First-principles data

hybrid DFT (HSE06) gives P substituting for C (P<sub>C</sub>) in monoclinic TiNb<sub>2</sub>C<sub>2</sub> (#15) (substitution level 1/12) (remark: doubtful: it includes the strain energy of another functional's geometry) a substitutional energy of 1.23 eV.
MACE-MPA-0 (machine-learned potential) gives Sn substituting for In (Sn<sub>In</sub>) in cubic Sr<sub>3</sub>InO (#221) (substitution level 1/7) a substitutional energy of -0.98 eV.
DFT (PBEsol) gives Si substituting for Ga (Si<sub>Ga</sub>) in cubic V<sub>3</sub>Ga<sub>2</sub>C (#213) (substitution level 1/8) a substitutional energy of -0.15 eV.
DFT (r2SCAN) predicts that Y substituting for La (Y<sub>La</sub>) in rhombohedral La<sub>2</sub>Pt<sub>6</sub>PdB (#166) (substitution level 1/8) has a substitutional energy of 0.18 eV.
PBEsol+D3 gives Ge substituting for Al (Ge<sub>Al</sub>) in hexagonal In<sub>2</sub>AlN<sub>3</sub> (#186) (substitution level 1/8) (remark: doubtful: it includes the strain energy of another functional's geometry) a substitutional energy of 2.81 eV.
hybrid DFT (HSE06) predicts that Cd substituting for Hg (Cd<sub>Hg</sub>) in tetragonal Ag<sub>2</sub>HgGeTe<sub>4</sub> (#82) (substitution level 1/4) (remark: doubtful: it includes the strain energy of another functional's geometry) has a substitutional energy of -0.58 eV.
r²SCAN+rVV10 predicts that Ni substituting for Pt (Ni<sub>Pt</sub>) (site 1 of 3) in orthorhombic Sr<sub>2</sub>Pt<sub>4</sub>Ga<sub>3</sub>As (#21) (substitution level 1/12) (remark: doubtful: it includes the strain energy of another functional's geometry) has a substitutional energy of 1.24 eV.
rev-vdW-DF2 predicts that Ge substituting for C (Ge<sub>C</sub>) (site 6 of 6) in trigonal Ta<sub>2</sub>NbSi<sub>3</sub>C<sub>6</sub> (#156) (substitution level 1/24) (remark: doubtful: it includes the strain energy of another functional's geometry) has a substitutional energy of 2.97 eV.